Computed values

BaCaTi2O6 in #123 was studied in GW (G₀W₀@HSE06), where its theoretical lowest direct bandgap equals 3.670 eV.